Formula & Space group & Case & Functional & Remark & Result \\
\hline
gas-phase reaction Si(CH3)3(N(CH3)2) + Si(OOH)(OSiH3)3 → Si(CH3)3(OOSi(OSiH3)3) + HN(CH3)2 & - & second reactant: a molecular model of a hydroperoxide; surface modeled: silica & r²SCAN-D4//ωB97X-D3(BJ) & not checked against measurements & Δ$_r$H(298 K) -64.3 kJ/mol \\
amorphous mixed oxide of indium, gallium and zinc in the atomic proportions 2:2:1 & - & H atom (of a hydroxyl; nearest O at 0.988 and 1.82 Å; its O has In at 2.17 Å (which has 6 O), In at 2.26 Å (5 O), In at 2.46 Å (6 O)) at interstitial H (charge -1; as a hydroxyl; nearest metals Zn at 2.5 Å, In at 2.6 Å, In at 2.6 Å, Zn at 2.9 Å and Ga at 3.0 Å) & HSE06 on r²SCAN geometries & such values missed their lab check, which had only other elements; a learned potential made the glass; metals trap two of the electrons, and in HSE06 such forms are almost never as stable as charge +1; includes a lasting rearrangement of the glass & quadrupolar coupling C_Q(²H) 0.229 MHz; EFG asymmetry parameter η 0.05 \\
gold (Au) & Fm-3m & B in an interstitial site at the intrinsic (111) stacking fault & PBEsol on rescaled r²SCAN geometries (VASP) & not checked against measurements & ΔE$_{seg}$, most favourable site in the fault, negative values favouring segregation -0.367 eV \\
AlCu & C2/m & W$_\text{Cu}$ center, Cu site with multiplicity 2 and Wyckoff letter a, axes chosen so that β = 125° & r2SCAN meta-GGA & - & relaxation volume in a 240-site supercell 11.4 Å3; d$_{min}$(defect–Al) 2.56 angstrom; Q$_{Bader}$(W), defect atom -2.51 e \\
HCOOH adsorbate on the clean (111) surface of rhodium & - & coverage 1.01 × 10¹⁴ cm⁻², molecular state & r²SCAN+rVV10 & at best metastable, as a reacted form is lower in r2SCAN+rVV10 & distortion energy of the surface on adsorption 0.06 eV; adsorbate deformation energy 0.12 eV; E$_{int}$ between the deformed adsorbate and surface -1.11 eV; nonlocal dispersion contribution to the adsorption energy -0.26 eV; change in zero-point vibrational energy on adsorption 0.00 eV; maximum harmonic frequency of the adsorbate 3090 cm^-1 \\
cyclo-CH$_2$CH$_2$CH$_2$CH$_2$CH$_2$CH adsorbed on Mo(321) & - & - & optB88-vdW//rev-vdW-DF2 & the same calculation in rev-vdW-DF2 missed its lab check & energy of formation from CH$_4$(g) and H$_2$(g) 3.13 eV \\
α-cristobalite SiO$_2$(101) at a single-silanol coverage of 4.9 groups/nm² & - & etch step (*O)3Si(OH) + HCOOH(g) → (*O)2Si(OCHO)(OH) + *OH (HCOOH breaking the Si-O back bond), cell area 1.63 nm² & r²SCAN+rVV10 & not checked against measurements & E$_{ads}$ = E(surface + reactant) − E(surface) − E(reactant) -0.85 eV; relative energy of the product (separated reactants = 0) 0.59 eV; ΔE$_r$ for the best of the sites examined (separated reactants to product) -0.23 eV \\
HCHO adspecies on the Si termination of C54 TiSi$_2$(111) & - & - & rev-vdW-DF2 & - & smallest bond length between C of the adsorbate and Si of the surface 2.06 angstrom; smallest bond length between C of the adsorbate and Ti of the surface 2.52 angstrom; smallest bond length between O of the adsorbate and Si of the surface 1.76 angstrom; smallest bond length between O of the adsorbate and Ti of the surface 2.17 angstrom; r(C–H) within the adsorbate 1.10 angstrom; r(C–O) within the adsorbate 1.46 angstrom \\
rutile titanium(IV) oxide & P4$_2$/mnm & Ru$_\text{Ti}$ center & HSE06 hybrid DFT & less sure for a partly filled d or f shell; a charge may not be stable; the host's gap is unsure & (4+/3+) thermodynamic transition level above the valence band edge 0.17 eV; (4+/3+) thermodynamic transition level below the conduction band edge 3.24 eV; (3+/2+) thermodynamic transition level above the valence band edge 0.48 eV; (3+/2+) thermodynamic transition level below the conduction band edge 2.93 eV; (2+/1+) thermodynamic transition level above the valence band edge 0.58 eV; (2+/1+) thermodynamic transition level below the conduction band edge 2.83 eV \\
atomic hydrogen on chlorine-terminated silicon (111) with one chlorine per top-layer silicon atom & - & at an adsorbate coverage of 0.87 per square nanometre & HSE06-D3//r²SCAN+rVV10 & not checked against measurements; at best metastable, as a reacted form is lower in r2SCAN+rVV10; a bond of the surface opens & energy of adsorption, negative when adsorption is favorable -0.45 eV; energy of adsorption from half an isolated H$_2$ molecule 1.81 eV \\
Pt & Fm-3m & free-standing 4.07 nm thick (111) film, 18 atomic layers & PBEsol + non-self-consistent spin-orbit coupling & - & g(E$_F$), electronic density of states per atom at the Fermi level 1.76 states/(eV atom) \\
reaction Ru(cyclo[CCHCHCHCHCH])(chd)* → Ru(chd)* + cyclo[CCHCHCHCHCH]* on Al-terminated RuAl(100) & - & chd: 1,3-cyclohexadiene & optB88-vdW//rev-vdW-DF2 & this method puts whole depositions too far uphill & reaction energy for separately adsorbed reactants and products 0.17 eV \\
RuO$_4$ on Si$_{0.5}$Ge$_{0.5}$(100)-(2×1):H, one H on every dimer atom & - & coverage 0.82 per nm², reacted: split into RuO3 (on Ge and Si) and O (on Si), 1 Ru-O bond opened & RPBE-D3//r²SCAN+rVV10 & not checked against measurements; one random arrangement of the alloy; other products may be lower & energy of reactive adsorption from the gas phase, negative for exothermic adsorption -3.83 eV \\
a free-standing (110) film of 7 cation layers cut from polar orthorhombic (Pca21) ZrO2 & - & polar axis c, bare & r²SCAN+rVV10 & not checked against measurements & effective coordination number (ECoN) of cation layer 7 from the higher-vacuum-level surface 5.2 \\
gas-phase dissociative ionization e⁻ + AlMe2(OiPr) → AlMe(OiPr)⁺ + CH3 + 2 e⁻ & - & - & PBE0-D3(BJ)//ωB97X-D3(BJ) & not checked against measurements & thermochemical threshold at 0 K 9.72 eV \\
one Mo atom on free-standing monolayer 1T-PtSe2 with one Pt vacancy & - & - & RPBE on r²SCAN+rVV10 geometries & the same calculation in r2SCAN+rVV10 missed its lab check; a much deeper state that heals the lattice may be missing; a lower state that displaces an atom of the sheet isn't counted & −ΔE$_{ads}$ at the most stable site, relative to the free atom 5.45 eV; energy at the most stable site relative to an adatom on the pristine sheet -4.29 eV \\
free-standing monolayer WSSe (Janus 2H) & - & - & dielectric-dependent range-separated hybrid r²SCAN & - & calculated E$_{gap}$ 2.76 eV \\
HfSiO4 & I41/amd & vacancy of Hf next to a vacancy of O, charge -2 & r2SCAN meta-GGA & - & Bader charge of one O atom 2.2 Å from the defect center -1.44 e; Bader charge of one O atom 2.4 Å from the defect center -1.45 e; Bader charge of one O atom 2.5 Å from the defect center -1.45 e; ⟨q$_{Bader}$⟩ over 2 O atoms at 2.6 Å from the defect centre -1.46 e; Bader charge of one Hf atom 2.9 Å from the defect center 2.71 e; Bader charge of one Si atom 3.0 Å from the defect center 3.20 e \\
ZnO (P63mc) with Ga on 2.08% of the Zn sites (8.8×10²⁰ cm⁻³) & - & periodic array of neutral dopants, at the undoped r2SCAN lattice, no spin-orbit coupling & r2SCAN meta-GGA & not checked against measurements & rms electron–impurity matrix element times supercell volume at momentum transfer 0.60 Å⁻¹, 1.05 eV from the band edge 39 eV Å³ \\
non-crystalline Si$_3$N$_4$ with 4.3 surface NH$_2$ and 4.3 surface NH per square nanometer & - & reaction CHO2* + H2 → HCOOH + H* at a full inhibitor layer of HCOOH (bound by HCOOH + NH2* → CHO2* + NH3; 4.3 per nm²), surface cell area 1.16 nm² & r²SCAN+rVV10 & its edge-sharing tetrahedra may be unusually reactive; one patch of a glass that a learned potential made; the slab has a lower form & r(H–Si) for the bond formed, product structure 1.48 angstrom \\
ZB gallium monoarsenide & - & Cl$_\text{As}$ center, defects of charge +2 at 1 × 10²⁰ cm⁻³, no scattering by free electrons or holes & PBEsol (partly with r²SCAN force constants) + T-matrix and Boltzmann transport & the same calculation in r2SCAN missed its lab check on dopants that give free carriers; the defect's scattering is probably a little low & lattice thermal conductivity at 300 K with a boundary scattering length of 20 nm 4.62 W m-1 K-1; lattice thermal conductivity at 300 K with a boundary scattering length of 100 nm 7.97 W m-1 K-1; lattice thermal conductivity at 300 K with a boundary scattering length of 1000 nm 12.4 W m-1 K-1 \\
single Mo atom on freestanding monolayer 1H-WS$_2$ with an O_S substitutional defect in the upper face & - & - & HSE06+rVV10 on r²SCAN+rVV10 geometries & the same calculation in r2SCAN+rVV10 missed its lab check; a lower state that displaces an atom of the sheet isn't counted & −ΔE$_{ads}$ at the most stable site, relative to the free atom 1.52 eV; energy at the most stable site relative to an adatom on the pristine sheet -0.72 eV \\
lead zirconate titanate 50/50 (Pb$_2$ZrTiO$_6$) & R3m & As$_\text{i}$ center & r²SCAN with HSE06 band edges & a lower state may be missing; an unsure finite-size correction & ZPL for capture of a valence-band hole (initial charge state +4) 1.97 eV; Franck–Condon shift for hole capture at charge +4 0.80 eV; mean energy of the phonons coupled to hole capture by a centre of charge +4 58 meV; S (Huang–Rhys, lower bound) for h⁺ capture at q = +4 13.7; classical nonradiative hole-trapping barrier (defect charge +4 before capture) 0.43 eV; emission FWHM at 300 K for hole capture in charge state +4 0.56 eV \\
amorphous indium-zinc oxide (1:1 In:Zn) & - & O atom (neighbours Zn at 2.00 Å (which has 4 O), Zn at 2.04 Å (4 O), In at 2.11 Å (5 O), In at 2.29 Å (5 O)), quenched sample no. 4, free of defects & r²SCAN ΔSCF & not checked against measurements; a learned potential made the glass & O 1s core-level shift (CLS) from the mean O binding energy in the pristine film 0.40 eV \\
amorphous indium-zinc oxide (1:3 In:Zn) & - & O atom (bonded to 3 In and 1 Zn; 2.74 Å from the defect) at an O vacancy holding two H (charge 0; as two H on metals; the missing O was bonded to 1 In and 3 Zn; nearest metals Zn at 2.1 Å, Zn at 2.1 Å, Zn at 2.3 Å, In at 2.3 Å and Zn at 3.2 Å) & LAK on r²SCAN geometries & such values missed their lab check; a learned potential made the glass & ¹⁷O quadrupolar coupling constant C_Q 2.40 MHz \\
pristine MgO (100) facet & - & reacted CF2 (split into CO (with O from the slab, on Mg) and 2 × F (on Mg)), surface concentration Γ = 0.71 nm⁻² & r²SCAN on r²SCAN+rVV10 geometries & other products may be lower & ΔVL on adsorption with respect to the adsorbate-free substrate 0.68 eV \\
vacuum-separated HfO$_2$ (001) slab containing 8 cation layers and constructed from the monoclinic structure (space group P21/c) & - & 2 O replaced by 2 F apiece on each surface per 26 Å² cell & r²SCAN+rVV10 & not checked against measurements & mean Bader charge of the cations in cation layer 1, counted inward from the surface and averaged over the two faces 2.74 e; mean Bader charge of the cations in cation layer 2, counted inward from the surface and averaged over the two faces 2.65 e; mean Bader charge of the cations in cation layer 3, counted inward from the surface and averaged over the two faces 2.65 e; mean Bader charge of the cations in cation layer 4, counted inward from the surface and averaged over the two faces 2.65 e \\
gas-phase reaction ZnH(OtBu) → Zn + tBuOH & - & - & transition-state theory on ωB97M(2)//PBE0-D3(BJ) & not checked against measurements & log10 of the first-order rate coefficient at the high-pressure limit, in s⁻¹, at 200 °C -16.0; log10 of the first-order rate coefficient at the high-pressure limit, in s⁻¹, at 300 °C -10.7; log10 of the first-order rate coefficient at the high-pressure limit, in s⁻¹, at 400 °C -7.0 \\
4H-carborundum & - & F$_\text{C}$–V$_\text{Si}$ complex, 4H polytype, charge +2, spin 3/2, on the hexagonal site of Si and the quasi-cubic site of C, about Cs symmetry, nucleus: C with 4 Si at 1.87 to 1.90 Å, 2.91 Å from the atom with the most spin, mean of 2 alike & HSE06 hybrid DFT & a state with opposed spins is lower; not HSE06's ground state & A(¹³C) principal value (smallest in magnitude) 4.76 MHz; middle principal component of the carbon-13 HFC tensor (ordered by magnitude) 4.86 MHz; ¹³C hyperfine tensor eigenvalue with the largest absolute value 9.67 MHz; core polarisation term of the ¹³C isotropic HFCC -1.56 MHz \\
MoZn7 & Fm-3m & - & rev-vdW-DF2 & not checked against measurements & ΔG$_f$(200 °C), harmonic approximation 0.005 eV/atom; ΔG$_f$(300 °C), harmonic approximation 0.008 eV/atom; ΔG$_f$(400 °C), harmonic approximation 0.011 eV/atom \\
interstitial H in a-InGaZnO$_4$ cooled at a rate of 270 K ps⁻¹ & - & model 5 (168 atoms/cell) & r2SCAN meta-GGA & a learned potential made the glass; not checked against measurements; the RPA puts such levels lower in energy & (+1/-1) transition level below the conduction band minimum (most stable site for each charge state, hydride only for charge -1) -0.83 eV; defect level +1/-1 below E$_C$ (positive = below the CBM), with each charge state at its minimum-energy site -0.21 eV \\
gaseous RuCl2(CO)3 & - & name: tricarbonyldichlororuthenium & ωB97M-V without VV10//ωB97X-D3(BJ) & not checked against measurements & electronic contribution to the mean static polarizability 16.4 Å3 \\